crystal, theory, remark, "log10(k_1/s⁻¹), forward step, T = 200 °C", "log10(k_1/s⁻¹), forward step, T = 300 °C", "log10(k_1/s⁻¹), forward step, T = 400 °C", log10 of the backward rate constant in site⁻¹ s⁻¹ at 300 °C and unit coverages, log10 of the reaction probability per incident gas molecule at 300 °C
the reaction SiF4* → SiF3* + F* on Si-terminated MnP-type RhSi(011) (axes b < a < c), harmonic transition-state theory on optB88-vdW//rev-vdW-DF2, the same calculation in rev-vdW-DF2 missed its lab check on barriers, 4.2, 5.6, 6.5, -2.7, -6.8